Calculated properties

When Sn substituting for Sb (site 3 of 3) in Ga4AlAs2Sb3 in Cm (1 in 9) is calculated with PBEsol, the substitution energy is 0.76 eV.
When a Mn-on-Al substitution (6-fold site) in δ-Ni2Al3 in P-3m1, no. 164 (1/18 substitution) is calculated with r2SCAN, the substitution energy is 1.23 eV.
When an Au-on-Sn substitution in hexagonal SnMn3 in P63/mmc, no. 194 (1/6 substitution) is calculated with LDA (remark: doubtful: it includes the strain energy of another functional's geometry), the substitution energy is 1.12 eV.
We ran MS1 on a Si-on-As substitution in orthorhombic ZnCuAs in Cmc21, no. 36 (1/8 substitution) (remark: doubtful: it includes the strain energy of another functional's geometry) and found that its substitution energy is 0.50 eV.
We ran PBEsol+D3(BJ) on I substituting for Cl (10-fold site) in BaSrCl4 in R-3m (1 in 16) and found that its substitution energy is 1.21 eV.
When a Sc-on-Pd substitution (site 1 of 2) in D022 Pd3Ta in I4/mmm, no. 139 (1/27 substitution) is calculated with SevenNet-l3i5 (machine-learned potential), the substitution energy is 0.50 eV.
We ran r²SCAN+D3(BJ) on an Ag-on-Ge substitution in orthorhombic CuGeO3 in Pmma, no. 51 (1/8 substitution) (remark: not the ground state) and found that its substitution energy is 6.71 eV.
When an Ag-on-Au substitution in orthorhombic Zn4AuRh3 in Pmmm, no. 47 (1/4 substitution) is calculated with PBEsol, the substitution energy is 0.31 eV.
When a Se-on-Br substitution in tetragonal Cu2BeBr4 in I-42m, no. 121 (1/20 substitution) is calculated with r2SCAN, the substitution energy is 1.17 eV.
We ran PBEsol on a Nb-on-Y substitution in tetragonal VYO4 in I41/amd, no. 141 (1/6 substitution) and found that its substitution energy is 4.89 eV.
When a Re-on-Si substitution in wurtzite-stannite ZnCu2SiS4 (1/4 substitution) is calculated with MS0 (remark: doubtful: it includes the strain energy of another functional's geometry), the substitution energy is 3.29 eV.
We ran PBEsol on a Sb-on-Se substitution in tetragonal Cd7S5Se2 in I-4m2, no. 119 (1/4 substitution) (remark: doubtful) and found that its substitution energy is 2.12 eV.
We ran rev-vdW-DF2 on a Mo-on-Nb substitution (site 1 of 4) in monoclinic Nb4Ta2As3P3 in Cm, no. 8 (1/12 substitution) (remark: doubtful: it includes the strain energy of another functional's geometry) and found that its substitution energy is 0.87 eV.
We ran SCAN+rVV10 on a Pb-on-Bi substitution in monoclinic In3BiSe6 in P21/m, no. 11 (1/4 substitution) (remark: doubtful: it includes the strain energy of another functional's geometry) and found that its substitution energy is 0.36 eV.
We ran HSE06 on a Si-on-Cu substitution in infinite-layer CuCaO2 (1/8 substitution) and found that its substitution energy is -6.14 eV.
When Si substituting for As in In7As2Sb5 in C2/m (1 in 6) is calculated with PET-OMAD-S (machine-learned potential) (remark: doubtful), the substitution energy is 0.95 eV.